Formula	Case	Method	B–Se nearest-neighbour bond length for charge +3 [angstrom]	Displacement of B from the lattice site in charge state +3 [angstrom]
zincblende ZnSe	B-for-Se substitution (B_Se)	DFT-HSE06	1.98	2.39